Computed values

SrCa2Pb4S7 [C2/m, #12] was studied in HSE06 hybrid DFT, where its calculated energy band gap equals 2.40 eV.
Within r2SCAN meta-GGA, RbSc2OTe2 [P4/mmm] is found to have a calculated energy band gap of 0.00 eV.
L12 ZrRh3 [Pm-3m] was studied in r2SCAN meta-GGA, where its calculated energy band gap equals 0.00 eV.
MgCdBe2S4 [P222_1, #17] was studied in HSE06 hybrid DFT, where its calculated energy band gap equals 4.05 eV.
Within HSE06 hybrid DFT, ThZrO4 [P2_1, #4] is found to have a calculated energy band gap of 5.72 eV.
BaAl2Te4 [Fddd] was studied in HSE06 hybrid DFT, where its calculated energy band gap equals 2.43 eV.
Within r2SCAN meta-GGA, Ac2O2S [P-3m1, #164] is found to have a calculated energy band gap of 3.45 eV.
KAg15Cd8Si8Se24S8 [P1] (no spin) was studied in HSEsol, where its calculated energy band gap equals 1.45 eV.